Computed values

a mean-field microkinetic model on RPBE//rev-vdW-DF2 (worse than guessing on published processes) gives thermal ALD of Ru on Ru(0001) from Ru(chd)(CO)3, then HCHO (doses: 10 Pa for 2 s then 100 Pa for 10 s, with 5 s purges, chd: 1,3-cyclohexadiene) (remark: this model missed its lab check; the model has no sink for the precursor's carbon, so any that stays limits growth; unlimited, CVD-like growth from an endless supply of gas, with solid C favoured; not yet steady) a net Ru growth per cycle (300 °C) of 69 atoms/nm².